Calculated properties

## aminated (001)-oriented monoclinic HfO₂ with surface densities of 3.8 nm⁻² for bridging NH₂ and 3.8 nm⁻² for bridging OH, Cl atom (bonded to Hf of the surface; accepting an H bond from N) of reacted Cl2 (split into Cl (on Hf) and Cl (on N)), 0.95 nm⁻² coverage
r2SCAN on r2SCAN+rVV10 geometries results
remark: the surface is metastable, as it has a lower form; other products may be lower
Bader charge of Cl (ground state): -0.72 e
Bader charge of Cl (with the core hole, counting its charge): 0.04 e
adsorbate's gain of Bader electrons with the core hole (which overstates the charge transfer): 0.21

## hydroxylated monoclinic ZrO₂ (1̄11) facet with 4.5 μ-OH groups per nm², Cl atom (bonded to 2 F, and to O of the surface) of intact adsorbed ClF3, 0.75 nm⁻² coverage
r2SCAN on r2SCAN+rVV10 geometries results
remark: at best metastable, as a reacted form is lower; less sure, as electrons probably drifted into a level that the hole pulls down
Bader charge of Cl (with the core hole, counting its charge): 1.04 e
adsorbate's gain of Bader electrons with the core hole (which overstates the charge transfer): 0.65

## α-Al₂O₃(11̄02) fluorinated to 8.2 terminal F plus 8.2 bridging F per nm², Cl atom (bonded to Al of the surface) of reacted HfCl4 (split into Cl3Hf (on F) and Cl (on Al)), 0.82 nm⁻² coverage
r2SCAN on r2SCAN+rVV10 geometries results
remark: the surface is metastable, as it has a lower form; other products may be lower
Bader charge of Cl (ground state): -0.75 e
Bader charge of Cl (with the core hole, counting its charge): 0.08 e
adsorbate's gain of Bader electrons with the core hole (which overstates the charge transfer): 0.16

## amorphous HfO2 between Ti3AlC(001) electrodes, added Cl atom (bonded to 1 Al at 2.24 Å and 2 Hf at 2.59 to 2.63 Å; 1.9 Å into the amorphous HfO2 from the electrode's outer plane) at Cl on O's site (1.9 Å into the amorphous HfO2 from the electrode's outer plane) in a stack
r2SCAN meta-GGA results
remark: one small model of the interface; the stack's own moments are left out
Bader charge of Cl (ground state): -0.90 e
gain of electrons on the atom with a core hole (in the bands within about 1 eV of the Fermi level): 0.00

## Si(100)-(2×1) with every dimer capped by one OH and one H, the OH groups aligned on one side of the row, Cl atom (bonded to Sn; Cl-Sn 2.34 Å) of intact adsorbed SnCl4, 0.85 nm⁻² coverage
r2SCAN on r2SCAN+rVV10 geometries results
remark: the surface is metastable, as it has a lower form; at best metastable, as a reacted form is lower
Bader charge of Cl (ground state): -0.55 e

## pristine tantalum (110) substrate, Cl atom (bonded to 3 Ta of the surface) of reacted TaCl5 (split into Cl3Ta (on Ta) and 2 × Cl (on Ta)), 0.81 nm⁻² coverage
r2SCAN on r2SCAN+rVV10 geometries results
remark: other products may be lower
Bader charge of Cl (ground state): -0.71 e
Bader charge of Cl (with the core hole, counting its charge): -0.16 e
adsorbate's gain of Bader electrons with the core hole (which overstates the charge transfer): 0.51

## bare Cu(111), Cl atom (bonded to 3 Cu of the surface; one of 3 alike) of reacted BiCl3 (split into Bi (on Cu) and 3 × Cl (on Cu)), coverage 1.14 per nm²
r2SCAN on r2SCAN+rVV10 geometries results
remark: other products may be lower
Bader charge of Cl (ground state): -0.54 e
Bader charge of Cl (with the core hole, counting its charge): -0.02 e
adsorbate's gain of Bader electrons with the core hole (which overstates the charge transfer): 0.61